Calculated properties

Q: What does r2SCAN give for S occupying Si sites at the coincidence-lattice interface of tetragonal WSi2(110) against Ti-terminated TiN(111) (solute on the most open Si site, one per 0.71 nm², 4:9 cell match, 0.2° rotation, TiN strain 1.2% and 0.4%) (remark: not checked against measurements; an idealized interface, with no sites tried inside the TiN)?
A: The segregation energy relative to a substitutional site in bulk WSi2 (negative = favorable segregation) is -1.02 eV.

Q: What does r2SCAN give for Ti substitution for W at the (112)[1-10] symmetric tilt GB in C11b-type WSi2 (substituted for the most compressed W atom, one solute atom per 0.82 nm² of grain boundary) (remark: not checked against measurements)?
A: The segregation energy relative to a substitutional site in bulk WSi2 (negative = favorable segregation) is -0.09 eV.